First-principles data

Calculations on Cu2Zn3O5 [R3m] (on the lattice of Cd2Zn3O5) with SevenNet-0 (machine-learned potential) (remark: without LO-TO splitting) yield a highest zone-center phonon frequency of 381 cm-1.

Calculations on Na2Ba2BiSb [P-4m2] with HSE06 yield a lowest optical phonon at the zone centre (negative if imaginary) of 26.44 cm⁻¹.

Calculations on Sb2Te2Se [P21/m] with r2SCAN+D3(BJ) yield a hole mass (harmonic mean over directions) of 0.252 m_e.

With PET-MAD-S 1.6 (machine-learned potential), we obtain for CGeSi3 [R3m] a lowest optical phonon at the zone centre (negative if imaginary) of 67.22 cm⁻¹.